1. C_i near the nitrided SiO2/4H-SiC(11-20) interface, 0.9 Å into 4H-SiC from interface 2, bonded to 1 C + 2 Si at charge +2 and to 4 Si at charge -2: HISS (remark: one site in one model; the defect moves or rebonds away from this site; not converged with the cell's size; the same calculation in HSE06 missed its lab check) E(0/-2) − E_V in terms of the 4H-SiC valence band edge 2.65 eV
2. interstitial C near the interface of Al2O3 on 4H-SiC(0001), 1.7 Å into the 4H-SiC from interface 2, the C face, (000-1), of 4H-SiC against Al2O3, bonded to 2 C at charge +2, bonded to 2 C + 1 Si at charge -2: TASK (remark: one site in one model; includes a wider rearrangement of the stack; the defect moves or rebonds away from this site; not converged with the cell's size; the same calculation in HSE06 missed its lab check) E(+2/0) − E_V in terms of the 4H-SiC valence band edge 1.11 eV, E(0/-1) − E_V in terms of the 4H-SiC valence band edge 1.43 eV, E(-1/-2) − E_V in terms of the 4H-SiC valence band edge 2.33 eV